Simulation summary

compound  system  functional  remark  result
aqueous Si-Ge scission with HF2⁻ as the etching species (SiH2(OH)-GeH3 cluster for SiGe)  3 extra explicit H2O, [etchant] = 1 M, associative pathway  r²SCAN-D4/SMD//B3LYP-D4  this method missed its lab check; ωB97M-V's barriers for Ge and SiGe are far above those from measured etch rates  largest free energy barrier at 25 °C measured from the reactants or any preceding minimum 44.5 kJ/mol; log10 of the reaction rate per bond in 1/s from the Eyring equation at 25 °C with 1 M etchant 5.0
elementary step NH3* → NH2* + H* on NH-covered Rh(111) with 6.0 preadsorbed NH per nm²  slab cell with a surface area of 1.01 nm²  optB88-vdW//rev-vdW-DF2  the same calculation in rev-vdW-DF2 missed its lab check on clean surfaces' barriers  ETS − EIS, with the adsorbed reactant as initial state 1.26 eV; reverse barrier height, Eb,rev, from products at infinite separation on the surface 0.93 eV; Ea,app (from the gas-phase reactant) 0.56 eV; TS energy shift, covered minus clean surface, gas-referenced 0.27 eV